Simulation summary

Cd4CuGaO6 (P2/m), at 4.5 GPa by PBEsol -> maximum first-shell Ga–neighbour separation r_max 1.940 Å, change in cell volume -3.888 %
tetragonal Cu1 Na1 S1 (P4/nmm, No. 129) by r2SCAN (remark: without LO-TO splitting) -> ω_max(Γ) 268 cm-1
hexagonal ordered In0.5Ga0.5S (P-6m2, No. 187), +1.5% biaxial strain in the (0001) plane by LDA -> E_strain 3.573 meV atom⁻¹, mean in-plane stress σ∥ (positive = tensile) 1.667 GPa
rhombohedral ordered In0.5Ga0.5As0.5Sb0.5 (R3m, No. 160), +2% biaxial strain in the (10-10) plane by optB88-vdW -> atomic volume 31.3 Å³ per atom
hexagonal Sb1 Se1 (P63/mmc, No. 194) by PBE+rVV10L (remark: doubtful) -> density of states within about 0.2 eV of the Fermi energy 0.518 states/eV per atom, ⟨vF⟩ 7.219 10⁵ m/s
monoclinic ordered NiGe0.25Si0.75 (Pm, No. 6), +0.75% uniaxial strain along [001] by r²SCAN+rVV10 -> density of states within about 0.2 eV of the Fermi energy 0.258 states/eV per atom
ZrNi4Zn (F-43m), -0.8% biaxial strain in the (110) plane by vdW-DF-cx -> density of states within about 0.2 eV of the Fermi energy 0.611 states/eV per atom, E_strain 1.716 meV atom⁻¹, mean in-plane stress σ∥ (positive = tensile) -2.769 GPa
trigonal Al1 As6 Ga5 (P3m1, No. 156), +1.6% uniaxial strain along [1-100] by PBE -> average transverse strain -0.355 %
trigonal Ga1 N2 Y1 (P3m1, No. 156), +1.2% biaxial strain in the (0001) plane by PBEsol -> atomic volume 14.8 Å³ per atom
SnGeO4 (Cmmm) by GW (G0W0@PBE) -> calculated electronic band gap 2.09 eV
trigonal Cd1 Mg3 O6 Zn2 (P3m1, No. 156) by PBE -> calculated direct band gap 0.867 eV
GeSi3C6 (Cm), -1% biaxial strain in the (001) plane by PBEsol+D3 -> density of states within about 0.2 eV of the Fermi energy 0.168 states/eV per atom
orthorhombic ordered InAs0.625Sb0.375 (Pmm2, No. 25), Pmm2 order with 38% unlike pairs by PBE -> atomic volume 32.1 Å³ per atom
orthorhombic ordered Sc0.25In0.5Ga0.25N (Cmmm, No. 65), +2.4% biaxial strain in the (001) plane by PBE -> atomic volume 12.3 Å³ per atom
hexagonal GeO2, +2% biaxial strain in the (10-10) plane, other dimensions held by HSE06@PBE -> calculated electronic band gap 4.95 eV [observed: unstrained GeO2 (hexagonal, quartz type, P3121): band gap 6.6 eV]
monoclinic C1 O2 (C2/c, No. 15) by PBE -> me* 1.09 m₀